Computed values

* the aqueous half-reaction [SnCl3(OH)2(H2O)]⁻ + 2 H⁺ + 2 e⁻ ⇌ [SnCl3]⁻ + 3 H2O: ωB97M-V/SMD//B3LYP-D4 with 12 explicit outer waters (remark: the method's mean absolute error on like measurements is 0.19 V) standard reduction potential vs SHE 0.23 V
* elementary step SiCl₃OH* → SiCl₂OH* + Cl* on Si-terminated MoSi₂(10-11) (hexagonal phase): rev-vdW-DF2 Si-Cl distance in the transition state (breaking bond) 2.36 Å, magnitude of the transition state's imaginary frequency (rigid slab) 103 cm-1, net Bader charge on the adsorbate in the transition state -0.30 e, zero-point correction to the forward barrier -0.01 eV
* the reaction Rh(C2H4)2(Cp)* → Rh(cyclo[CCHCHCHCH])(C2H4)2* + H* on Rh(111) precovered with 1.9 (Cp) per nm², 1.57 nm² cell: harmonic transition-state theory on r²SCAN+rVV10//rev-vdW-DF2 (remark: the same calculation in rev-vdW-DF2 missed its lab check on clean surfaces' barriers; the slab's lower magnetic state isn't used; may be too fast, as any rise to the separated fragments isn't counted) log10 of the forward rate constant in s⁻¹ (200 °C) 10.0, log10 of the forward rate constant in s⁻¹ (300 °C) 10.5, log10 of the forward rate constant in s⁻¹ (400 °C) 10.9
* CH₃C(CH₂)C(CH₃)CH₂O + O → CH₃C(CH₂)C(CH₃)CHO + OH reaction with all species adsorbed on Ru(10-15): harmonic transition-state theory on r²SCAN+rVV10//rev-vdW-DF2 (remark: the same calculation in rev-vdW-DF2 missed its lab check on barriers) log10 of the forward rate constant in s⁻¹ (200 °C, per site at unit coverages) -4.3, log10 of the forward rate constant in s⁻¹ (300 °C, per site at unit coverages) -1.3, log10 of the forward rate constant in s⁻¹ (400 °C, per site at unit coverages) 0.8, log10 of the backward rate constant in s⁻¹ (300 °C, per site at unit coverages) -5.9
* β-Si3N4(0001) with 6.0 NH2 and 6.0 NH per nm², etch step (*N)2(*NH)Si(OH) + H2O(g) → (*N)2Si(OH)2···*NH2 (H2O adding across the Si-N back bond (to *NH), with a neighbouring group of the surface as the proton's relay), 1.50 nm² cell: rev-vdW-DF2//r²SCAN+rVV10 (remark: r2SCAN+rVV10 missed its lab check on barriers) activation barrier (from the adsorbed state) 1.95 eV, transition-state energy (relative to the separated reactants) 1.42 eV, reverse barrier 0.44 eV
* adsorbed NH splitting into H* and N* on Si-terminated MnP-type RhSi(011) (cell axes ordered b < a < c): r²SCAN+rVV10//rev-vdW-DF2 (remark: not checked against measurements) reaction energy (each species adsorbed separately) 0.65 eV
* ZnO (zinc(II) oxide), point defect Os_Zn, charge +2, atom: O with 1 Os at 1.91 Å and 3 Zn at 2.06 to 2.11 Å, 1.9 Å from the defect: r2SCAN meta-GGA Bader charge of O (ground state) -1.12 e, change in the Bader charge of O (from the perfect crystal) 0.15 e
* gas-phase reaction ZrFCl3 → ZrFCl2 + Cl: CCSD(T)//PBE0-D3(BJ) (remark: not checked against measurements) bond dissociation enthalpy at 298 K 474.7 kJ/mol